Simulation summary

a-HfO$_2$ on a-In$_3$GaZn$_2$O$_8$, mean line of the regular In atoms inside the amorphous In3GaZn2O8 in a stack by r2SCAN ΔSCF on HSE06 geometries (remark: one small model of the interface) → In 3d binding-energy shift from gaseous InCl$_3$, with the solid referenced to the VBM of amorphous In$_3$GaZn$_2$O$_8$ and the gas to the vacuum level -10.23 eV
organosilicate glass (SiCOH) with CH3/Si = 2/3 (Si$_{27}$C$_{18}$O$_{45}$H$_{54}$ model), reaction Si-CH3 + H2O → Si-OH + CH4 of one molecule with one Si-CH3 bond, lowest value found among bonds of this type by r2SCAN on r2SCAN+rVV10 geometries (remark: the same calculation in r2SCAN+rVV10 missed its lab check on reaction energies; the glass is a bond-switching model) → E$_{products}$ − E$_{reactants}$ (free molecule and empty glass as reactants, byproduct removed to the gas phase) -1.44 eV
HfCp2Me2 adsorbed on TiN(111), with a full layer of O in the places of the next N, intact molecule, surface coverage 1.08 nm^-2 by rev-vdW-DF2 (remark: not checked against measurements; an idealized termination; a bond of the surface opens) → E$_{ad}$ (negative values indicate attraction to the surface) -0.61 eV
magnesium monoxide (MgO), platinum-for-magnesium substitution (Pt$_{Mg}$), neutral charge state, spin moment 2 μ$_B$, defect density 1×10²⁰ cm⁻³ by PBEsol (partly with r2SCAN force constants) + T-matrix and Boltzmann transport (remark: the same calculation in r2SCAN missed its lab check; leaves out scattering by the defect's spin or reorientation) → mode-averaged phonon-defect scattering rate at 2 THz with only the interatomic force constants (IFCs) perturbed 0.23 ns⁻¹, mode-averaged phonon-defect scattering rate at 3 THz with only the interatomic force constants (IFCs) perturbed 1.2 ns⁻¹, mode-averaged phonon-defect scattering rate at 4 THz with only the interatomic force constants (IFCs) perturbed 4.1 ns⁻¹, mode-averaged phonon-defect scattering rate at 6 THz with only the interatomic force constants (IFCs) perturbed 21 ns⁻¹, mode-averaged phonon-defect scattering rate at 8 THz with only the interatomic force constants (IFCs) perturbed 70 ns⁻¹, mode-averaged phonon-defect scattering rate at 12 THz with only the interatomic force constants (IFCs) perturbed 120 ns⁻¹
Rh adatom on CsCl-structured RhAl(100) with Al termination, bulk-truncated surface, most stable termination by RPBE (remark: not checked against measurements; uses lower magnetic states in which it wasn't relaxed; this ideal face wouldn't be stable in equilibrium) → ΔE$_f$^eff vs. stoichiometric bulk at 300 °C -0.46 eV
elementary step CH$_3$N(CH$_3$)CH$_2$C(CH$_2$)O* + O* → CH$_3$N(CH$_3$)CHC(CH$_2$)O* + OH* on Cu(111) by rev-vdW-DF2 (remark: this method missed its lab check) → E$_{act}$ vs. separately adsorbed reactants 0.73 eV
interstitial oxygen in amorphous indium zinc oxide (In:Zn = 1:2), at a site where it rests at charge 0 as a peroxide ion, with O bonded to Zn at 1.97 Å, Zn at 2.08 Å, and O bonded to In at 2.13 Å, In at 2.23 Å, Zn at 2.42 Å by DD-PBE0 (remark: a learned potential made the glass; not checked against measurements, and a related check on crystals missed; a single hole may be bound too weakly; one site in one model) → defect correlation energy U_eff -0.39 eV
trigonal Te [P3121], interstitial Cu, in the growth that favours it most, with chemical potentials relative to the elements of -0.14 eV for Cu by r2SCAN+rVV10 with HSE06 band edges + a hydrogenic model with r2SCAN's band mass (remark: an unsure finite-size correction; a lower state may be missing; not checked against measurements) → E$_f$(q = 0, E$_F$ = E$_{VBM}$) 1.11 eV
polar orthorhombic (Pca21) ZrO2 with Gd on 6.25% of the cation sites and compensating vacancies on 1.56% of the O sites, (001) film at 0% biaxial strain, one quasi-random Zr30Gd2O63 cell, uniform polarization reversal with oxygen crossing the cation planes, through Pbcm by r2SCAN+rVV10 (remark: 4f levels left out) → transition-state volume per cation 33.58 Å3, computed electronic band gap (at the transition state) 3.54 eV
clean (110)-oriented NiAl surface, surface Ni atom (bonded to 6 Al and 3 Ni, and to S of the adsorbate; 0.1 Å below the adsorbate-free surface's top heavy atom) beside intact adsorbed thiophene, surface coverage 1.08 nm⁻² by r2SCAN ΔSCF on r2SCAN+rVV10 geometries (remark: its lab check passed, but had no case like this) → Fermi-referenced Ni 2p3/2 XPS binding energy calibrated to a single measured peak 852.86 eV, XPS chemical shift of Ni 2p3/2 from the substrate component -0.01 eV, ΔBE_initial(Ni 2p3/2) vs. substrate peak 0.02 eV, final-state term of ΔE$_B$(Ni 2p3/2) relative to the substrate peak -0.03 eV
aqueous cleavage of the Si-N bond of Si(OH)2-NH in the ring Si(OH)2NH(SiH2NH) (a cluster model of silicon nitride) by HF with H3O⁺, with 3 extra waters treated explicitly, 1 mol L⁻¹ preassembled etchant, via an associative path other than the lowest path identified by ωB97M-V/C-PCM//B3LYP-D4 (remark: this method missed its lab check; rough, as a constrained structure stands in for a saddle; ωB97M-V's Si-N barriers are far below those from measured etch rates) → overall free-energy barrier ΔG‡ (25 °C, largest climb from the reactants or any earlier minimum) 17.0 kJ mol⁻¹
gas-phase reaction Ru(MeCp)2 → Ru(MeCp) + MeCp by a collision-limit estimate on ωB97M(2)//PBE0-D3(BJ) (remark: not checked against measurements; far from the other functionals) → upper-limit estimate of log10(k$_∞$ / s⁻¹) at T = 200 °C -46.7, upper-limit estimate of log10(k$_∞$ / s⁻¹) at T = 300 °C -34.8, upper-limit estimate of log10(k$_∞$ / s⁻¹) at T = 400 °C -26.3
amorphous Al2O3 with 7.2 OH per nm², reaction Mo(cht)(CO)3 → Mo(cht)(CO)2* + CO (Mo(cht)(CO)3 = tricarbonyl(cycloheptatriene)molybdenum) at a full inhibitor layer of aniline (bound by aniline + OH* → C6H6N* + H2O; 4.5 per nm²), less one molecule per cell,, 1.11 nm² cell, gas at 10 Pa by transition-state theory on ωB97M-V//r2SCAN+rVV10 (remark: not checked against measurements; from a constrained structure, not a true saddle; one patch of a glass that a learned potential made; the slab has a lower form; with estimated vibrations) → log10 of the first-order rate constant for reaction of the adsorbed species, in s⁻¹, at 250 °C -31.9
AlCl3 on H-terminated Si(111), all top-layer Si dangling bonds capped by H, adsorbed as the whole molecule, 0.87 per square nanometre by RPA@PBEsol//r2SCAN+rVV10 (remark: not checked against measurements; counts from the monomer, though the vapour can be largely dimers) → E$_{ad}$ (negative values indicate attraction to the surface) -0.50 eV
gaseous GeMe(OMe)2, name: dimethoxo(methyl)germanium by binary-encounter-Bethe (BEB) theory on Hartree-Fock orbitals with an ωB97M-V threshold (remark: not checked against measurements) → k$_{ion}$ (Maxwellian electrons, k$_{BT}$ = 2 eV) 3.8e-16 m³/s, k$_{ion}$ (Maxwellian electrons, k$_{BT}$ = 3 eV) 2.6e-15 m³/s, k$_{ion}$ (Maxwellian electrons, k$_{BT}$ = 5 eV) 1.7e-14 m³/s, k$_{ion}$ (Maxwellian electrons, k$_{BT}$ = 10 eV) 9.1e-14 m³/s
loss of one H atom from adsorbed CH$_2$OH to the surface, forming HCHO* and H*, on Si-terminated Mo$_5$Si$_3$(110) by optB88-vdW//rev-vdW-DF2 (remark: not checked against measurements) → ΔE$_r$ (each adsorbed species calculated separately) -1.01 eV